| compound | symmetry | method | remark | highest zone-center phonon [cm⁻¹] |
|---|---|---|---|---|
| SnNi6Hf | P-6m2, hexagonal | DFT (PBEsol) | without LO-TO splitting | 267 |
| AlZn7 | P-6m2, hexagonal | DFT (PBEsol) | without LO-TO splitting | 315 |